[HSE06 on r²SCAN geometries] amorphous InGaZnO4 (a-InGaZnO4), O atom (bonded to 1 In, 1 Ga and 1 Zn at 1.80 to 2.07 Å), no defects, quench #8 (remark: such values missed their lab check; a learned potential made the glass): quadrupole coupling C_Q of ¹⁷O = 5.67 MHz
[r²SCAN with semicore states] non-crystalline In-Zn oxide of metal composition In:Zn = 5:1, O atom (bonded to 4 In and 1 Zn at 2.21 to 2.38 Å), no defects, quench #1 (remark: such values missed their lab check; a learned potential made the glass): quadrupole coupling C_Q of ¹⁷O = 1.40 MHz
[HSE06 on r²SCAN geometries] amorphous In-Ga-Zn-O (In:Ga:Zn = 1:3:6), O atom (bonded to 1 Ga and 3 Zn; 2.54 Å from the defect) at interstitial H (charge +1; as a hydroxyl; nearest metals Ga at 2.4 Å, Zn at 2.4 Å, Zn at 2.6 Å, Ga at 3.2 Å and Zn at 3.4 Å) (remark: such values missed their lab check; a learned potential made the glass; the sign means little, as η is near 1): quadrupole coupling C_Q of ¹⁷O = 3.59 MHz
[r²SCAN with semicore states] amorphous In-Ga-Zn-O (In:Ga:Zn = 2:1:2), O atom (bonded to 2 In and 2 Zn at 2.00 to 2.23 Å), no defects, quench #4 (remark: such values missed their lab check; a learned potential made the glass): quadrupole coupling C_Q of ¹⁷O = 4.44 MHz
[HSE06 on r²SCAN geometries] amorphous In-Ga-Zn-O (In:Ga:Zn = 2:2:1), O atom (bonded to 2 In and 1 Ga at 1.90 to 2.15 Å), no defects, quench #2 (remark: such values missed their lab check; a learned potential made the glass): quadrupole coupling C_Q of ¹⁷O = 4.93 MHz
[r2SCAN] non-crystalline In-Ga oxide of metal composition In:Ga = 1:1, O atom (bonded to 3 In and 1 Ga; to 4 In and 1 Ga without the defect; 3.08 Å from the defect) at an O vacancy (charge 0; the missing O was bonded to 4 In; nearest metals In at 1.7 Å, In at 2.1 Å, In at 2.5 Å, In at 2.6 Å and Ga at 3.8 Å) (remark: such values missed their lab check; a learned potential made the glass; includes a lasting rearrangement of the glass; the sign means little, as η is near 1): quadrupole coupling C_Q of ¹⁷O = 1.50 MHz, field-gradient asymmetry η = 0.97
[LAK on r²SCAN geometries] non-crystalline In-Ga oxide of metal composition In:Ga = 1:2, O atom (bonded to 1 In and 2 Ga; 3.25 Å from the defect) at interstitial H (charge -1; as a hydroxyl; nearest metals In at 2.6 Å, In at 2.7 Å, Ga at 2.9 Å, Ga at 3.0 Å and Ga at 3.2 Å) (remark: such values missed their lab check; a learned potential made the glass; metals trap two of the electrons, and in HSE06 such forms are almost never as stable as charge +1; includes a lasting rearrangement of the glass): quadrupole coupling C_Q of ¹⁷O = 3.12 MHz
[LAK on r²SCAN geometries] amorphous In-Ga-Zn-O (In:Ga:Zn = 10:1:1), O atom (bonded to 4 In at 2.16 to 2.22 Å), no defects, quench #4 (remark: such values missed their lab check; a learned potential made the glass): quadrupole coupling C_Q of ¹⁷O = 2.15 MHz